DFT results

Crystal & System & Theory & Remark & Result \\
\hline
Al(dmap)(CH3)2 adsorbed on Al/Cu-terminated η2-CuAl(001) (axes b < c < a) & dmap: 1-dimethylamino-2-propoxide & detailed balance with unit sticking on r²SCAN+rVV10//rev-vdW-DF2 & the same calculation in rev-vdW-DF2 missed its lab check on binding energies & log10 of the desorption rate constant in s⁻¹ (200 °C) -2.8; log10 of the desorption rate constant in s⁻¹ (300 °C) 1.1; log10 of the desorption rate constant in s⁻¹ (400 °C) 3.8 \\
CO2(ads) → CO(ads) + O(ads) on tetragonal MoSi2(112) (Si termination, O precoverage 7.3 nm⁻²) & lateral cell area: 1.24 nm² & RPBE//rev-vdW-DF2 & the layer has a lower arrangement that the search missed; the surface itself rearranges; counts from the reactant's rearranged layer; the top may be too high, as its layer is in a higher form than the reactant's; may include a further rebuilding of the surface; any barrier to entering the layer is left out; only an estimate, as no saddle converged & energy of the transition state relative to the gas-phase reactant 1.17 eV \\